Computed values

α-cristobalite SiO2(101) with 4.9 single silanols per nm², etch step (*O)3SiF + HF(g) + H2O(g) → (*O)2SiF2 + *OH + H2O(g) (HF breaking the Si-O back bond, with H2O as the proton's relay), 1.63 nm² cell by ωB97M-V//r2SCAN+rVV10 (remark: r2SCAN+rVV10 missed its lab check on barriers; a lower path may exist) → activation barrier (from the adsorbed state) 1.37 eV, transition-state energy (relative to the separated reactants) 0.18 eV, reverse barrier (from the adsorbed products) 0.55 eV